Computed values

Experimentally, ZnSe (F-43m) has a band gap of 2.8 eV (0 K).
Q: What does DFT-HSE06 give for ZnSe (zinc selenide)?
A: The calculated band gap is 2.43 eV.